DFT results

Calculations on the (010) face of monoclinic Ta2FeO6 [C2/m] (t_film = 3.8 Å) with DFT-r2SCAN yield a largest local spin magnetic moment μ_spin of 3.410 Bohr magnetons.